First-principles data

formula & system & method & remark & result \\
\hline
H-doped SnO₂ (P42/mnm, 2.08% of O sites substituted, 1.1×10²¹ cm⁻³) & non-SOC calculation, ordered array of neutral impurities, host at its undoped r2SCAN lattice constants & HSE06 on r2SCAN geometries & this method missed its lab check; the Fermi level is uncertain & Fermi energy measured from the top of the valence band 3.983 eV; increase in the optical absorption threshold energy 1.348 eV \\
monoclinic β-Ga₂O₃ (C2/m) with 1.11% of the O atoms replaced by H (6.3×10²⁰ cm⁻³) & periodic neutral impurity centers of Cs symmetry, first shell of 3 Ga with 1 in tetrahedral coordination, pristine r2SCAN lattice vectors, non-SOC calculation & r²SCAN & the same calculation in HSE06 missed its lab check; another form is close in energy, and other methods may prefer it & Fermi energy measured from the top of the valence band 3.825 eV; increase in the optical absorption threshold energy 0.869 eV; electron conductivity effective mass 0.408 m_0; bare plasma energy 1.46 eV \\
ZnO (P63mc) with Ga on 6.25% of the Zn sites (2.6×10²¹ cm⁻³) & periodic array of neutral dopants, at the undoped r2SCAN lattice, no spin-orbit coupling & HSE06 on r2SCAN geometries & this method missed its lab check & Fermi energy measured from the top of the valence band 3.951 eV; increase in the optical absorption threshold energy 1.676 eV; electron conductivity effective mass 0.529 m_0; bare plasma energy 2.63 eV \\
P63mc 4H-SiC with 0.781% substitution of C by As (3.8×10²⁰ cm⁻³) & dopants: neutral and periodic, site: hexagonal, neighbors: 4 Si, lattice: undoped r2SCAN, site symmetry: 3m, SOC: off & r²SCAN & the same calculation in HSE06 missed its lab check; another form is close in energy, and other methods may prefer it & Fermi energy measured from the top of the valence band 2.704 eV \\
4H-SiC (P63mc) with Sb on 6.25% of the Si sites (3.0×10²¹ cm⁻³) & periodic array of neutral dopants, site beside 4 C (quasi-cubic), at the undoped r2SCAN lattice, site symmetry 3m, no spin-orbit coupling & r²SCAN & the same calculation in HSE06 missed its lab check; another form is close in energy, and other methods may prefer it; the Fermi level is uncertain & Fermi energy measured from the top of the valence band 3.020 eV \\
Si₃Ge (P-4m2) doped with 2.5×10²⁰ cm⁻³ phosphorus (0.694% of the Si sites) & ordered alloy, periodic array of neutral dopants, site beside 4 Si, at the undoped r2SCAN lattice, site symmetry -42m, no spin-orbit coupling & r²SCAN & the same calculation in HSE06 missed its lab check; another form is close in energy, and other methods may prefer it; the sampled k-points may miss some valleys & Fermi energy measured from the top of the valence band 0.803 eV; electron conductivity effective mass 0.434 m_0; bare plasma energy 0.893 eV \\
heavily antimony-doped SiGe (F-43m, 1.5×10²¹ dopant atoms/cm³ on 6.25% of the silicon sites) & atomically ordered alloy, neutral dopants on a regular lattice, r2SCAN cell of the dopant-free crystal, SOC off & HSE06 on r2SCAN geometries & this method missed its lab check; the sampled k-points may miss some valleys & Fermi energy measured from the top of the valence band 1.392 eV; electron conductivity effective mass 0.375 m_0; bare plasma energy 2.32 eV \\
In-doped ZnO (P63mc, 2.08% of Zn sites substituted, 8.8×10²⁰ cm⁻³) & non-SOC calculation, ordered array of neutral impurities, host at its undoped r2SCAN lattice constants & TASK on r2SCAN geometries & the same calculation in HSE06 missed its lab check & Fermi energy measured from the top of the valence band 2.874 eV; increase in the optical absorption threshold energy 0.926 eV; electron conductivity effective mass 0.439 m_0; bare plasma energy 1.66 eV \\
F-43m InAs host with sulfur incorporated at 1.56% of the arsenic lattice positions (2.8×10²⁰ cm⁻³) & ordered neutral dopants, r2SCAN+rVV10 lattice parameters of the pristine host, spin-orbit coupling neglected & r²SCAN & the same calculation in HSE06 missed its lab check; the sampled k-points may miss some valleys & Fermi energy measured from the top of the valence band 1.310 eV; increase in the optical absorption threshold energy 1.272 eV; electron conductivity effective mass 0.240 m_0; bare plasma energy 1.26 eV \\
Si-substituted In₂O₃ (Ia-3, 6.25% of the In sublattice, dopant concentration 1.9×10²¹ cm⁻³) & neutral impurity under periodic boundary conditions, site surrounded by 6 O, site-symmetry group -3, cell held at the undoped r2SCAN lattice, without spin-orbit coupling & TASK on r2SCAN geometries & the same calculation in HSE06 missed its lab check; another form is close in energy, and other methods may prefer it & Fermi energy measured from the top of the valence band 4.061 eV; increase in the optical absorption threshold energy 1.426 eV; electron conductivity effective mass 0.475 m_0; bare plasma energy 2.35 eV \\
Sn-doped GaN (P63mc, 1.39% of Ga sites substituted, 6.1×10²⁰ cm⁻³) & non-SOC calculation, ordered array of neutral impurities, host at its undoped r2SCAN lattice constants & LAK on r2SCAN geometries & the same calculation in HSE06 missed its lab check & Fermi energy measured from the top of the valence band 3.511 eV; increase in the optical absorption threshold energy 0.932 eV; electron conductivity effective mass 0.393 m_0; bare plasma energy 1.46 eV \\
Si₃Ge in the P-4m2 structure with 2.08% substitution of Si by Bi (7.5×10²⁰ cm⁻³) & ordered alloy, periodic array of neutral dopants, site beside 2 Si and 2 Ge, at the undoped r2SCAN lattice, site symmetry mm2, no spin-orbit coupling & r²SCAN & the same calculation in HSE06 missed its lab check; another form is close in energy, and other methods may prefer it; the sampled k-points may miss some valleys & Fermi energy measured from the top of the valence band 0.895 eV; electron conductivity effective mass 0.449 m_0; bare plasma energy 1.52 eV \\
F-43m 3C-SiC with N impurities filling 3.12% of the C sites (N_N = 1.5×10²¹ cm⁻³) & non-SOC calculation, ordered array of neutral impurities, host at its undoped r2SCAN lattice constants & HSE06 on r2SCAN geometries & this method missed its lab check & Fermi energy measured from the top of the valence band 2.842 eV; electron conductivity effective mass 0.358 m_0; bare plasma energy 2.41 eV \\
O-doped GaN (P63mc, 1.39% of N sites substituted, 6.1×10²⁰ cm⁻³) & non-SOC calculation, ordered array of neutral impurities, host at its undoped r2SCAN lattice constants & LAK on r2SCAN geometries & the same calculation in HSE06 missed its lab check & Fermi energy measured from the top of the valence band 3.530 eV; increase in the optical absorption threshold energy 0.952 eV; electron conductivity effective mass 0.381 m_0; bare plasma energy 1.49 eV \\
As-doped Si (Fd-3m, 9.2×10²⁰ cm⁻³, 1.85 at.% substitutional As) & non-SOC calculation, ordered array of neutral impurities, host at its undoped r2SCAN lattice constants & r²SCAN & the same calculation in HSE06 missed its lab check; the Fermi level is uncertain & Fermi energy measured from the top of the valence band 1.030 eV \\
ZnO (P63mc) at a doping level of 1.2×10²¹ cm⁻³ (2.78% substitution of Zn by Hf) & non-SOC calculation, ordered array of neutral impurities, host at its undoped r2SCAN lattice constants & HSE06 on r2SCAN geometries & this method missed its lab check & Fermi energy measured from the top of the valence band 3.982 eV; increase in the optical absorption threshold energy 1.692 eV; electron conductivity effective mass 0.520 m_0; bare plasma energy 2.50 eV \\
Si (Fd-3m) with Sb on 1.85% of the Si sites (9.2×10²⁰ cm⁻³) & periodic array of neutral dopants, at the undoped r2SCAN lattice, no spin-orbit coupling & HSE06 on r2SCAN geometries & this method missed its lab check & Fermi energy measured from the top of the valence band 1.376 eV; electron conductivity effective mass 0.353 m_0; bare plasma energy 1.89 eV \\
F-43m 3C-SiC with As impurities filling 6.25% of the C sites (N_As = 3.0×10²¹ cm⁻³) & non-SOC calculation, ordered array of neutral impurities, host at its undoped r2SCAN lattice constants & TASK on r2SCAN geometries & the same calculation in HSE06 missed its lab check; the Fermi level is uncertain & Fermi energy measured from the top of the valence band 2.428 eV \\
heavily tellurium-doped InAs (F-43m, 1.1×10²¹ dopant atoms/cm³ on 6.25% of the arsenic sites) & ordered neutral dopants, r2SCAN+rVV10 lattice parameters of the pristine host, spin-orbit coupling neglected & HSE06 on r2SCAN geometries & this method missed its lab check; the sampled k-points may miss some valleys & Fermi energy measured from the top of the valence band 1.892 eV; increase in the optical absorption threshold energy 1.628 eV; electron conductivity effective mass 0.247 m_0; bare plasma energy 2.49 eV \\
F-43m InAs host with tin incorporated at 3.12% of the indium lattice positions (5.6×10²⁰ cm⁻³) & ordered neutral dopants, r2SCAN+rVV10 lattice parameters of the pristine host, spin-orbit coupling neglected & HSE06 on r2SCAN geometries & this method missed its lab check; the Fermi level is uncertain; the sampled k-points may miss some valleys & Fermi energy measured from the top of the valence band 1.666 eV; increase in the optical absorption threshold energy 1.393 eV \\
P63mc 4H-SiC with 1.56% substitution of Si by P (7.6×10²⁰ cm⁻³) & charge-neutral periodic doping, quasicubic site bonded to 4 carbon atoms, cell fixed to the undoped r2SCAN lattice, dopant site symmetry 3m, no spin-orbit interaction & r²SCAN & the same calculation in HSE06 missed its lab check; another form is close in energy, and other methods may prefer it & Fermi energy measured from the top of the valence band 2.853 eV; electron conductivity effective mass 0.442 m_0; bare plasma energy 1.54 eV \\
heavily silicon-doped GaAs (F-43m, 1.4×10²¹ dopant atoms/cm³ on 6.25% of the gallium sites) & non-SOC calculation, ordered array of neutral impurities, host at its undoped r2SCAN lattice constants & LAK on r2SCAN geometries & the same calculation in HSE06 missed its lab check; the sampled k-points may miss some valleys & Fermi energy measured from the top of the valence band 2.020 eV; increase in the optical absorption threshold energy 0.672 eV; electron conductivity effective mass 0.251 m_0; bare plasma energy 2.75 eV \\
F-43m 3C-SiC with Te impurities filling 3.7% of the Si sites (N_Te = 1.8×10²¹ cm⁻³) & periodic dopant array, charge state q = 0, cell fixed to the undoped r2SCAN lattice, local symmetry -43m, no SOC & LAK on r2SCAN geometries & the same calculation in HSE06 missed its lab check; another form is close in energy, and other methods may prefer it; the Fermi level is uncertain & Fermi energy measured from the top of the valence band 2.908 eV \\
3C-SiC:Te (F-43m, 0.926% of Si sites, [Te] = 4.5×10²⁰ cm⁻³) & non-SOC calculation, ordered array of neutral impurities, host at its undoped r2SCAN lattice constants & TASK on r2SCAN geometries & the same calculation in HSE06 missed its lab check & Fermi energy measured from the top of the valence band 2.375 eV; electron conductivity effective mass 0.337 m_0; bare plasma energy 1.91 eV \\
β-Ga2O3 (C2/m) with Nb on 8.33% of the Ga sites (3.2×10²¹ cm⁻³) & periodic array of neutral dopants, site beside 6 O, at the undoped r2SCAN lattice, site symmetry m, no spin-orbit coupling & LAK on r2SCAN geometries & the same calculation in HSE06 missed its lab check; dopant states pin the Fermi level, so the carrier count is an estimate & Fermi energy measured from the top of the valence band 4.080 eV; increase in the optical absorption threshold energy 0.831 eV \\
InGaZnO₄ (R3m) containing 1.4×10²¹ cm⁻³ of Al_Zn defects (11.1% of Zn sites) & host crystal with unmixed Ga and Zn layers at its undoped r2SCAN lattice constants, regularly spaced neutral dopants, without spin-orbit effects & LAK on r2SCAN geometries & the same calculation in HSE06 missed its lab check & Fermi energy measured from the top of the valence band 3.388 eV; increase in the optical absorption threshold energy 1.421 eV; electron conductivity effective mass 0.468 m_0; bare plasma energy 2.00 eV \\
Si₃Ge in the P-4m2 structure with 3.12% substitution of Ge by Sb (3.8×10²⁰ cm⁻³) & atomically ordered alloy, neutral dopants on a regular lattice, r2SCAN cell of the dopant-free crystal, SOC off & HSE06 on r2SCAN geometries & this method missed its lab check; the sampled k-points may miss some valleys & Fermi energy measured from the top of the valence band 1.149 eV; electron conductivity effective mass 0.415 m_0; bare plasma energy 1.12 eV \\
β-Ga₂O₃ (C2/m) with 8.33% Ge occupancy of the Ga sublattice (N_Ge = 3.2×10²¹ cm⁻³) & charge-neutral periodic doping, site bonded to 4 oxygen atoms, cell fixed to the undoped r2SCAN lattice, dopant site symmetry m, no spin-orbit interaction & r²SCAN & the same calculation in HSE06 missed its lab check; another form is close in energy, and other methods may prefer it; the Fermi level is uncertain & Fermi energy measured from the top of the valence band 4.518 eV; increase in the optical absorption threshold energy 1.567 eV \\
β-Ga₂O₃ (C2/m) with 4.17% Sn occupancy of the Ga sublattice (N_Sn = 1.6×10²¹ cm⁻³) & charge-neutral periodic doping, site bonded to 6 oxygen atoms, cell fixed to the undoped r2SCAN lattice, dopant site symmetry m, no spin-orbit interaction & LAK on r2SCAN geometries & the same calculation in HSE06 missed its lab check; the Fermi level is uncertain & Fermi energy measured from the top of the valence band 4.500 eV; increase in the optical absorption threshold energy 1.268 eV \\
ZnO (P63mc) at a doping level of 1.2×10²¹ cm⁻³ (2.78% substitution of Zn by Ga) & non-SOC calculation, ordered array of neutral impurities, host at its undoped r2SCAN lattice constants & r²SCAN & the same calculation in HSE06 missed its lab check & Fermi energy measured from the top of the valence band 2.385 eV; increase in the optical absorption threshold energy 1.290 eV; electron conductivity effective mass 0.470 m_0; bare plasma energy 1.86 eV \\
F-43m InAs host with silicon incorporated at 3.12% of the indium lattice positions (5.6×10²⁰ cm⁻³) & ordered neutral dopants, r2SCAN+rVV10 lattice parameters of the pristine host, spin-orbit coupling neglected & r²SCAN & the same calculation in HSE06 missed its lab check; the Fermi level is uncertain; the sampled k-points may miss some valleys & Fermi energy measured from the top of the valence band 1.380 eV; increase in the optical absorption threshold energy 1.364 eV \\
Te-doped Si (Fd-3m, 3.12 at.% substitutional Te, 1.5×10²¹ cm⁻³) & non-SOC calculation, ordered array of neutral impurities, host at its undoped r2SCAN lattice constants & LAK on r2SCAN geometries & the same calculation in HSE06 missed its lab check & Fermi energy measured from the top of the valence band 1.475 eV \\